Calculated properties

According to r²SCAN+rVV10//rev-vdW-DF2, SiI3N(C(CH3)(NCH(CH3)2))(CH(CH3)2)(a) → iPr-amd(a) + SiI3(a) over NiSi(010) (Ni/Si-terminated, axes b < a < c) (iPr-amd: N,N'-diisopropylacetamidinate) (remark: the same calculation in rev-vdW-DF2 missed its lab check; the surface itself rearranges; a lower path, on which other bonds change too, may exist; only an estimate, as no saddle converged; further bonds break past the saddle) has an energy of the activated complex relative to the reactant in the gas phase of -0.45 eV.
At the binary-encounter-Bethe (BEB) theory on G0W0 levels//ωB97X-D3(BJ) level, gaseous ZnMe2(thf) (name: dimethyl(tetrahydrofuran)zinc) (remark: not checked against measurements) shows an electron impact energy at maximum σ_ion of 80 eV.
According to PBEsol on r²SCAN geometries, vacancy-mediated Fe diffusion in ScAl [No. 221] (Sc-site substitutional–vacancy pair, vacancy also on the Sc site) (remark: the same calculation in r2SCAN missed its lab check; may not be converged with the cell's size) has a diffusion activation energy at constant vacancy concentration of 1.26 eV.
At the r2SCAN level, a Zn atom (bonded to 4 O; 3.53 Å from the defect) at an O vacancy holding two H (charge +2; as one H on metal and a hydroxyl; the missing O was bonded to 1 Ga and 3 Zn; nearest metals Ga at 1.6 Å, Zn at 2.1 Å, Zn at 2.1 Å, Zn at 2.6 Å and In at 3.4 Å) in a-In–Ga–Zn–O with cation ratio In:Ga:Zn = 1:3:6 (remark: not checked against measurements; a learned potential made the glass; without the cell's charged background, about 0.2 eV higher per unit of positive charge; with the core hole its sign may differ) shows an initial-state Zn 1s core-level binding energy shift relative to the Zn average in the defect-free film of 0.05 eV and an initial-state zinc 1s core-electron binding energy minus that of the same atom without the defect of 0.13 eV.
According to optB88-vdW//rev-vdW-DF2, HI adsorbed on the mixed aluminum/cobalt-terminated (110) face of CoAl already covered with 3.3 iodine atoms per square nanometer (periodic surface cell of 0.91 square nanometres) (remark: the same calculation in rev-vdW-DF2 missed its lab check on clean surfaces) has an adsorbate binding energy (negative = attractive) of -0.78 eV and a ΔE_ads relative to the clean surface (positive = weaker adsorption) of -0.15 eV.
According to HSE06 at r²SCAN's lattice, the C-C pair (C_i–C_i) in cubic diamond (C) (q = 0, point group C1) (remark: the defect has a further local mode, which wasn't calculated) has a carbon–carbon bond distance (shortest in the defect centre) of 1.282 Å and a 4th-shortest C-C bond length at the defect of 1.382 Å.
At the r2SCAN level, Ga dissolved in NiSi2 [No. 225] (chemical-potential range limited by precipitation of the pure elements or by vacancies forming spontaneously, without other compounds as competing phases) (remark: not checked against measurements) shows an equilibrium Ea for interstitial diffusion from the ground-state site, Ni-rich of 6.24 eV and an equilibrium Ea for interstitial diffusion from the ground-state site, Si-rich of 6.07 eV.
At the DD-PBE0 on HSE06 geometries level, S on O's site next to interstitial F in monoclinic HfO2 [P21/c] (charge 0, spin 1/2, on the O site with 3 Hf at a mean 2.08 Å, about C1 symmetry, nucleus: O with 4 Hf at 2.16 to 2.31 Å, 2.94 Å from the atom with the most spin) (remark: this charge is never the stable one; the sign means little, as η is near 1) shows a nuclear quadrupole coupling constant of ¹⁷O of 0.70 MHz.
At the r²SCAN on r²SCAN+rVV10 geometries level, a C atom (in C4H8O; bonded to 2 H and 2 C; one of 2 alike) of reacted butanal (turned into C4H9O2 (with OH from the slab, on Ti)) on hydroxylated anatase TiO2(001), with 4.7 terminal OH per nm² (coverage 0.78 per nm²) (remark: the real surface's full reconstruction is left out; other products may be lower) shows a Bader effective charge of carbon in the ground state of 0.09 e, a final-state partial charge on C from Bader analysis, including the charge of the core hole of -1.06 e, a ΔN_Bader of the adsorbate (core-hole state minus ground state, overestimates charge transfer) of 0.14 and a range of initial-state C 1s core-level shifts among like atoms (max − min) of 0.22 eV.
According to ωB97X-D3(BJ), the gas-phase protolysis WH2Cl4 + H2 → WH3Cl3 + HCl has a r(W–Cl) of the reacting bond in the first reactant of 2.29 Å, a first-reactant Mayer bond order for the W–Cl bond that undergoes reaction of 1.09, a W Hirshfeld charge (first reactant) of 0.48 e, an interatomic distance of the second reactant's H–H bond involved in the reaction of 0.76 Å and a Mayer bond order (MBO) of the second reactant's reacting H–H bond of 1.00.
According to a mean-field microkinetic model on r²SCAN+rVV10//rev-vdW-DF2 (worse than guessing on published processes), thermal ALD of Ni2Al3 on Al-terminated Ni2Al3(10-11) using Ni(Me-amd)2 followed by Al(CH3)3 and then H2 (doses: 10 Pa for 2 s then 100 Pa for 10 s then 100 Pa for 10 s, with 5 s purges, Me-amd: N,N'-dimethylacetamidinate) (remark: this model missed its lab check; growth from the precursor alone may be false; the precursor already loosens a ligand as it lands; the model has no sink for the precursor's carbon, so any that stays limits growth; saturation is unsure, as dense layers rebuild the surface; the cycles deposit an excess of the co-reactant's metal, off the film's composition, with solid AlN favoured; the amount may depend on the film's assumed reach; the co-reactant alone keeps depositing its own metal) has a net growth per cycle (GPC) of Al at 400 °C of 67 atoms/nm² and a net growth per cycle (GPC) of Ni at 400 °C of 4.2 atoms/nm².
According to r²SCAN+rVV10, the band of the symmetric Ta-C stretch of CH bonded to two C and two Ta (mixed with the skeletal bend at CH bonded to two C and two Ta; the higher in wavenumber of 2 such; one mode per cell) at the reacting site after the step RuCp2 → Ru(C5H5)* + C5H5* on Ta(110) with no preadsorbed species (slab model with a cell area of 1.2 nm²) (remark: such values missed their lab check in r2SCAN+rVV10; the product may have lower forms) has a band position (harmonic approximation) of 402 cm⁻¹ and a harmonic wavenumber with deuterium substituted for hydrogen of 389 cm⁻¹.
At the PBEsol level, diffusion of the interstitial C along the Σ9 (221)[1-10] symmetric tilt grain boundary in CsCl-type NiAl (remark: not checked against measurements) shows an energy barrier to migration along [1-10] of 0.71 eV, an energy barrier to migration along [11-4] of 0.90 eV, an excess migration barrier over bulk for the easiest direction of 0.29 eV and a migration barrier in the easiest direction minus the bulk's, plus the segregation energy of -0.77 eV.
According to r²SCAN+rVV10, the reaction N-H* + SiMe2Cl2 → N-SiMe2Cl* + HCl (first ligand exchange) on β-Si3N4(0001) slab with 6.0 NH2 and 6.0 NH surface sites per nm² (computational cell spanning 1.50 nm^2) (remark: this method missed its lab check on barriers; other bonds change too) has a reverse activation energy relative to the adsorbed products of 1.24 eV and an overall energy barrier including desorption (largest rise from any state to a subsequent one) of 1.08 eV.
According to LAK on r²SCAN geometries, an In atom (bonded to 5 O; 3.92 Å from the defect) at interstitial H (charge +1; as a hydroxyl; nearest metals Zn at 2.4 Å, In at 2.6 Å, In at 2.7 Å, In at 2.8 Å and In at 3.4 Å) in a-In–Ga–Zn–O with cation ratio In:Ga:Zn = 3:1:1 (remark: such values missed their lab check, which had only other elements; a learned potential made the glass) has a C_Q (e²qQ/h) of ¹¹⁵In of 278 MHz.
At the rev-vdW-DF2 with HSE06 band edges level, an Au interstitial (Au_i) in GeAsSe [No. 52] (chemical potentials referenced to the elemental phases) (remark: a lower state may be missing; not checked against measurements) shows a defect formation energy at mid-gap of 0.82 eV and a thermodynamically stable charge state at EF = E_VBM + Eg/2 of 1 e.